Within RPBE, MgPtIn (Pnma) (remark: −0.29 eV and −0.34 eV on other faces) is found to have an adsorption energy of H by RPBE of 0.04 eV.